Computed values

Crystal, Space group, Functional, Remark, ΔH_mix relative to BaSnS3 (R-3c) and BaTiS3 (R-3c) [meV atom⁻¹]
Ba2TiSnS6, R-3, HSE06, doubtful: the cell and its end members may not have kept one structure, 25.76